Computed values

Zn5Cu4 (I4/mmm) (at 16 GPa) was studied in HSE06, where its computed band gap equals 0.00 eV.
tetragonal RbCsZnO$_2$ (I4mm, #107) was studied in N12, where its computed band gap equals 2.07 eV.
Within HSE06, cadmoselite (CdSe) (-2.25% strain applied along the [11$\bar{2}$0] axis) is found to have a computed band gap of 1.49 eV. Experimentally, unstrained CdSe (α, P63mc) has a band gap of 1.74 eV (298 K).
Li4ZrS4 (I-42m) was studied in PBEsol+SOC, where its computed band gap equals 2.80 eV.
tetragonal CoFe$_8$ (I4/mmm, #139) was studied in PBEsol+DMFT, where its computed band gap equals 0.00 eV.
Within r2SCAN, In3AlSb2As2 (C2) (at 0.5 GPa) is found to have a computed band gap of 0.55 eV.
Within LDA, orthorhombic SnPbSeTe (Pmn2$_1$, #31) is found to have a computed band gap of 0.36 eV.
Within PBEsol, monoclinic Sr$_2$Nb$_2$O$_7$ (C2/m, #12) (with the lattice vectors of Ca$_2$Nb$_2$O$_7$) is found to have a computed band gap of 4.11 eV. In the lab, unstrained Sr2Nb2O7 (phase not stated) shows a band gap of 3.9 eV (indirect, with tail to 3.4 eV, photoelectrolysis quantum efficiency).
CsCl-type BaTe was studied in DD-RSH-CAM, where its computed band gap equals 1.57 eV.
Within HSE06, orthorhombic Be$_2$HgZnTe$_4$ (Pmm2, #25) is found to have a computed band gap of 1.69 eV.
Within PBEsol, monoclinic La$_4$S$_4$TeSe (C2/m, #12) is found to have a computed band gap of 2.02 eV.
cubic Ba$_2$ScHfO$_6$ (Fm$\bar{3}$m, #225) was studied in HISS, where its computed band gap equals 0.00 eV.
hexagonal KGaO$_2$ (P6$_3$/mmc, #194) was studied in HSE06, where its computed band gap equals 5.01 eV.
CaO2 (C2/c) (+1% uniaxial strain along [010]) was studied in r2SCAN+D4, where its computed band gap equals 3.73 eV.
1T-TiS$_2$ (+2.4% shear deformation between [1$\bar{1}$00] and [11$\bar{2}$0]) was studied in HSE06+D3(BJ) (remark: doubtful), where its computed band gap equals 0.28 eV. When unstrained TiS2 (C6, P-3m1) is measured, the optical gap is 0.7 eV (298 K, Ti1+xS2, x near 0).
Within WC, hexagonal YPdP (P6$_3$/mmc, #194) (+1% equibiaxial strain in (0001)) is found to have a computed band gap of 0.00 eV.